Simulation summary

Compound; Symmetry; Method; Result
Cu2MgO4; Fd-3m; DFT-r2SCAN; "maximum on-site magnetic moment 1.04 Bohr magnetons; magnetization 0.65 T"
CrAu; P4/mmm; DFT-PBE; "maximum on-site magnetic moment 3.36 Bohr magnetons; magnetization 0.00 T; absolute value of the spin polarization at EF 0.0 %; energy advantage of parallel spin alignment over the best alternative arrangement -430 meV per magnetic atom"
AgCr3O8; C2/m; r2SCAN+U; "maximum on-site magnetic moment 2.32 Bohr magnetons; magnetization 0.00 T; energy advantage of parallel spin alignment over the best alternative arrangement -4 meV per magnetic atom"
Tl2CdPdF6; Fm-3m; DFT-r2SCAN; "maximum on-site magnetic moment 1.39 Bohr magnetons; magnetization 0.00 T; energy advantage of parallel spin alignment over the best alternative arrangement -25.1 meV per magnetic atom"